Computed values

Formula & System & Functional & Remark & Core-level B 1s binding energy (from the Fermi level, calibrated to one measured line) [eV] \\
\hline
adsorbate-free W(110) & B atom (in B2H5; bonded to 4 H and B) of the adsorbed product of the step B2H6 → H* + B2H5* (B2H6 dissociates at its B-H bond), coverage = 0.88/nm2 & RPBE ΔSCF on r2SCAN+rVV10 geometries & its lab check passed, but had no case like this; the product may have lower forms & 188.75 \\